Compound	System	Method	Remark	Electron-impact total ionization cross section (TICS) at 50 eV [Å²]	Electron-impact total ionization cross section (TICS) at 70 eV [Å²]	Electron-impact total ionization cross section (TICS) at 100 eV [Å²]	Electron-impact total ionization cross section (TICS) at 200 eV [Å²]	Electron-impact total ionization cross section (TICS) at 500 eV [Å²]	Electron-impact total ionization cross section (TICS) at 1000 eV [Å²]
gaseous Rh(thd)(CO)	name: carbonyl(2,2,6,6-tetramethyl-3,5-heptanedionato)rhodium	binary-encounter-Bethe (BEB) theory on G0W0 levels//ωB97X-D3(BJ)	not checked against measurements	40.7	43.3	42.5	34.3	20.4	12.5
gaseous Ru(EtCp)(dmpd)	name: (2,4-dimethylpentadienyl)(ethylcyclopentadienyl)ruthenium (DER)	binary-encounter-Bethe (BEB) theory on G0W0 levels//ωB97X-D3(BJ)	not checked against measurements	43.6	45.4	43.8	34.3	20.0	12.1
gaseous In(AsH3)	name: (arsine)indium	binary-encounter-Bethe (BEB) theory on G0W0 levels//ωB97X-D3(BJ)	not checked against measurements	11.4	11.2	10.3	7.76	4.49	2.73
gaseous BH(OH2)	name: aquahydridoboron	binary-encounter-Bethe (BEB) theory on G0W0 levels//ωB97X-D3(BJ)	not checked against measurements; a structure keeps a stray imaginary mode	5.99	6.06	5.72	4.41	2.55	1.54
gaseous AlMe(iPr)	name: isopropyl(methyl)aluminium	binary-encounter-Bethe (BEB) theory on G0W0 levels//ωB97X-D3(BJ)	not checked against measurements	15.9	16.3	15.4	11.7	6.67	3.99
gaseous Sr(C5Me5)2	name: bis(pentamethylcyclopentadienyl)strontium	binary-encounter-Bethe (BEB) theory on G0W0 levels//ωB97X-D3(BJ)	not checked against measurements	57.9	59.9	57.2	44.3	25.5	15.3
gaseous Zr(OiPr)2	name: diisopropoxozirconium	binary-encounter-Bethe (BEB) theory on G0W0 levels//ωB97X-D3(BJ)	not checked against measurements; a ground state's spin is unsure; spin-contaminated	26.1	27.3	26.4	20.9	12.3	7.44
gaseous Ru(C4H6)	name: (butadiene)ruthenium	binary-encounter-Bethe (BEB) theory on G0W0 levels//ωB97X-D3(BJ)	not checked against measurements	19.7	20.2	19.3	15.1	8.81	5.32
gaseous ScH(tBu)2	name: bis(tert-butyl)hydridoscandium	binary-encounter-Bethe (BEB) theory on Hartree-Fock orbitals with an ωB97M-V threshold	not checked against measurements	24.7	26.0	25.2	19.8	11.5	6.96
gaseous Si(NCO)	name: (isocyanato)silicon	binary-encounter-Bethe (BEB) theory on G0W0 levels//ωB97X-D3(BJ)	not checked against measurements	7.93	8.29	8.03	6.37	3.77	2.29
gaseous BCl2(AsH3)	name: (arsine)dichloroboron	binary-encounter-Bethe (BEB) theory on G0W0 levels//ωB97X-D3(BJ)	not checked against measurements	14.6	14.8	13.9	10.4	5.81	3.45
gaseous W(CO)4(NMe3)	name: tetracarbonyl(trimethylamine)tungsten	binary-encounter-Bethe (BEB) theory on Hartree-Fock orbitals with an ωB97M-V threshold	not checked against measurements	23.7	25.8	25.8	21.3	12.9	7.94
gaseous Hf(NMe2)(OH)	name: (dimethylamido)(hydroxo)hafnium	binary-encounter-Bethe (BEB) theory on G0W0 levels//ωB97X-D3(BJ)	not checked against measurements	16.3	16.7	16.0	12.5	7.32	4.43
gaseous Y(EtCp)2	name: bis(ethylcyclopentadienyl)yttrium	binary-encounter-Bethe (BEB) theory on G0W0 levels//ωB97X-D3(BJ)	not checked against measurements	40.8	42.2	40.3	31.2	18.0	10.9
gaseous Co(OMe)	name: methoxocobalt	binary-encounter-Bethe (BEB) theory on G0W0 levels//ωB97X-D3(BJ)	not checked against measurements; a ground state's spin is unsure; spin-contaminated	8.57	9.32	9.48	8.29	5.39	3.43
gaseous Zr(NHMe)(NMe2)3	name: tris(dimethylamido)(methylamido)zirconium	binary-encounter-Bethe (BEB) theory on Hartree-Fock orbitals with an ωB97M-V threshold	not checked against measurements	30.8	32.8	32.2	25.7	15.1	9.19
gaseous HfI2	name: hafnium diiodide	binary-encounter-Bethe (BEB) theory on G0W0 levels//ωB97X-D3(BJ)	not checked against measurements; spin-contaminated	16.8	16.3	14.8	10.7	5.85	3.45
gaseous As(NMe2)	name: (dimethylamido)arsenic	binary-encounter-Bethe (BEB) theory on G0W0 levels//ωB97X-D3(BJ)	not checked against measurements; a ground state's spin is unsure	12.5	12.9	12.2	9.39	5.37	3.22
gaseous SnMe2(NMe2)	name: (dimethylamido)dimethyltin	binary-encounter-Bethe (BEB) theory on G0W0 levels//ωB97X-D3(BJ)	not checked against measurements	19.5	20.1	19.2	14.7	8.42	5.05
gaseous HfCp2(NH2)	name: amidobis(cyclopentadienyl)hafnium	binary-encounter-Bethe (BEB) theory on G0W0 levels//ωB97X-D3(BJ)	not checked against measurements	32.4	33.6	32.2	25.0	14.5	8.75
gaseous GeH2(thf)	name: dihydrido(tetrahydrofuran)germanium	binary-encounter-Bethe (BEB) theory on G0W0 levels//ωB97X-D3(BJ)	not checked against measurements	16.9	17.5	16.7	13.0	7.51	4.52
gaseous Bi(OH)	name: hydroxobismuth	binary-encounter-Bethe (BEB) theory on G0W0 levels//ωB97X-D3(BJ)	not checked against measurements	7.07	7.12	6.69	5.10	2.92	1.75
gaseous MoMe2	name: dimethylmolybdenum	binary-encounter-Bethe (BEB) theory on G0W0 levels//ωB97X-D3(BJ)	not checked against measurements	13.7	14.0	13.3	10.3	5.94	3.57